Formula & Case & Method & Remark & Specific resistance added to the clean boundary's [fΩ m²] & Specific resistance [fΩ m²] & Mean electron reflection probability [%] & Landauer conductance per area [×10¹⁵ S/m²] \\
\hline
H at the Σ9 (114)[1-10] symmetric tilt grain boundary in fcc Ir & interstitial, 3.19 solute atoms per nm² & r2SCAN + Landauer transport & this method missed its lab check on pure metals' clean boundaries; a lower structure may exist; may not be converged & -0.041 & 0.509 & 51.0 & 1.003 \\
Ni at the Σ13 (510)[001] symmetric tilt grain boundary in bcc Mo & interstitial, 3.95 solute atoms per nm² & LAK + Landauer transport & the same calculation in r2SCAN missed its lab check on pure metals' clean boundaries; may not be converged & 0.022 & 0.647 & 43.6 & 0.6738 \\
carbon-containing Σ = 3 (110) twist boundary in body-centred cubic W & solute in interstitial positions, 4.69 per nm² of boundary area & PBEsol + Landauer transport & the same calculation in r2SCAN missed its lab check on pure metals' clean boundaries; the functionals differ widely on the added resistance; may not be converged & -0.060 & 1.29 & 53.2 & 0.4141 \\
P-containing symmetric tilt CSL boundary Σ13 (431)[-111] in fcc-Cu & substitutional solute on the Cu site, 1.02 atoms nm⁻² & r2SCAN + Landauer transport & this method missed its lab check on pure metals' clean boundaries; may not be converged & 0.081 & 0.222 & 20.4 & 0.9200 \\
F at the Σ11 (113)[1-10] symmetric tilt grain boundary in fcc Al & substitutional solute on the Al site, 1.08 atoms nm⁻² & LAK + Landauer transport & the same calculation in r2SCAN missed its lab check on pure metals' clean boundaries; may not be converged & 0.055 & 0.415 & 36.9 & 0.8887 \\
Ta substituting for Al at the Σ5 (310)[001] symmetric tilt grain boundary in L12 Al3Sc & 0.95 solute atoms per nm² & LAK + Landauer transport & the same calculation in r2SCAN missed its lab check on pure metals' clean boundaries; may not be converged & 0.12 & 1.93 & 52.7 & 0.2733 \\
Mn at the Σ3 (112) symmetric tilt boundary with a [1-10] tilt axis in fcc rhodium & substitutional solute on the Rh site, 2.83 atoms nm⁻² & LDA + Landauer transport & the same calculation in r2SCAN missed its lab check on pure metals' clean boundaries; the solute hardly binds there; the solute's site lies off the boundary plane; what a magnetic solute adds depends strongly on the functional; may not be converged & 0.071 & 0.455 & 51.2 & 1.125 \\